Computed values

When BeZnSiGeAs4 in C2 (C2 order) is calculated with GLLB-SC, the directional harmonic mean hole mass ⟨1/mh*⟩⁻¹ is 0.214 m_0.

When Al2SSe2 in I4_1md (-3.6% uniaxial strain along [110], other dimensions held) is calculated with MGGAC, the directional harmonic mean hole mass ⟨1/mh*⟩⁻¹ is 0.708 m_0.

We ran r²SCAN on a 2D sheet of Ga2InSe2Te (+1% uniaxial strain in its plane, at right angles to a shortest lattice vector) and found that its directional harmonic mean hole mass ⟨1/mh*⟩⁻¹ is 0.256 m_0, its energy relative to the unstrained structure is 0.559 meV per atom and its in-plane uniaxial stress (+ tensile, − compressive) is 0.594 N/m.

We ran r²SCAN+SOC on perovskite-type rubidium tantalate (remark: doubtful) and found that its directional harmonic mean hole mass ⟨1/mh*⟩⁻¹ is 1.451 m_0.

We ran LDA on CS2 in P42/mnm (remark: doubtful) and found that its directional harmonic mean hole mass ⟨1/mh*⟩⁻¹ is 0.923 m_0.

When NaO2Ta in P6_3/mmc is calculated with vdW-DF-C09, the directional harmonic mean hole mass ⟨1/mh*⟩⁻¹ is 0.646 m_0, the modulus of rigidity (Hill average) is 117.5 GPa, the E_Hill is 285.2 GPa, the elastic stiffness coefficient c11 is 403.0 GPa and the elastic stiffness coefficient c12 is 111.8 GPa.

When AgAlSe4Ti in I-4 is calculated with r²SCAN, the directional harmonic mean hole mass ⟨1/mh*⟩⁻¹ is 1.154 m_0.

We ran PBEsol on K2PdTe2 in Cmc21 (remark: doubtful: two programs disagree under PBEsol) and found that its directional harmonic mean hole mass ⟨1/mh*⟩⁻¹ is 1.435 m_0.